Calculated properties

Magnesium-site aluminum in Mg4O9Sb2 [P-3c1] (Wyckoff 4d, x = 1/3, y = 2/3, z = 0.02) was studied in r2SCAN with HSE06 band edges (remark: further charges may be stable), where its unpaired electrons (charge +1) equals 0.00 and its unpaired electrons (charge 0) equals 1.

An oxygen monovacancy in tungsten dichloride dioxide (WO2Cl2) [Pmc2_1] (Wyckoff site 2a, x = 0, y = 0.01, z = 0.23) was studied in r2SCAN+rVV10 with HSE06 band edges (remark: further charges may be stable), where its unpaired electrons (charge +2) equals 0.00 and its unpaired electrons (charge +1) equals 1.

Within r2SCAN+rVV10 with HSE06 band edges, interstitial Se in CdZn3Se4 [P-4m2] is found to have a unpaired electrons (charge +1) of 1 and a unpaired electrons (charge 0) of 0.00.

Within r2SCAN with HSE06 band edges, tantalum-site vanadium in silver tantalate (AgTaO3) [R-3c] (remark: further charges may be stable) is found to have a unpaired electrons (charge +4) of 0.00, a unpaired electrons (charge +3) of 1, a unpaired electrons (charge +2) of 2, a unpaired electrons (charge 0) of 0.00, a unpaired electrons (charge -1) of 1 and a unpaired electrons (charge -2) of 2.

Within r2SCAN with HSE06 band edges, a tellurium monovacancy in orthorhombic ruthenium ditelluride (remark: further charges may be stable) is found to have a unpaired electrons (charge -1) of 1 and a unpaired electrons (charge -2) of 0.00.

Within r2SCAN with HSE06 band edges, an oxygen monovacancy in Ca2O3Sr [P-3m1] (Wyckoff position 1b at (0, 0, 0.5)) (remark: further charges may be stable) is found to have a unpaired electrons (charge +2) of 0.00, a unpaired electrons (charge +1) of 1 and a unpaired electrons (charge 0) of 0.00.

Within r2SCAN with HSE06 band edges, oxygen-site nitrogen in B2MgO5Sr [P2_1/c] (at (0.28, 0.08, 0.55) on a 4e lattice site) is found to have a unpaired electrons (charge +1) of 0.00, a unpaired electrons (charge 0) of 1 and a unpaired electrons (charge -1) of 0.00.

A zinc monovacancy in Bi6O15P2Zn [C2] was studied in r2SCAN with HSE06 band edges, where its unpaired electrons (charge +2) equals 2, its unpaired electrons (charge +1) equals 1, its unpaired electrons (charge 0) equals 0.00 and its unpaired electrons (charge -2) equals 0.00.

Selenium-site arsenic in ScSe2 [C2/m] (crystallographic site 4i, (x, y, z) = (0.46, 0, 0.79)) was studied in r2SCAN with HSE06 band edges, where its unpaired electrons (charge +1) equals 0.00, its unpaired electrons (charge 0) equals 1 and its unpaired electrons (charge -1) equals 0.00.

Antisite selenium on the cadmium sublattice in ordered CdTe0.25Se0.75 [Pmm2] (Wyckoff site 1a, x = 0, y = 0, z = 0) was studied in r2SCAN+rVV10 with HSE06 band edges, where its unpaired electrons (charge +2) equals 0.00, its unpaired electrons (charge +1) equals 1 and its unpaired electrons (charge 0) equals 0.00.

Within r2SCAN with HSE06 band edges, oxygen-site nitrogen in natrotantite (Na2O11Ta4) (at (0.75, 0, 0.25) on a 18e lattice site) (remark: further charges may be stable) is found to have a unpaired electrons (charge +3) of 0.00, a unpaired electrons (charge +2) of 1, a unpaired electrons (charge +1) of 0.00 and a unpaired electrons (charge -1) of 0.00.

A mercury monovacancy in ordered Hg0.25Cd0.75Se [Pmn2_1] was studied in r2SCAN+rVV10 with HSE06 band edges (remark: further charges may be stable), where its unpaired electrons (charge +2) equals 0.00, its unpaired electrons (charge -1) equals 1 and its unpaired electrons (charge -2) equals 0.00.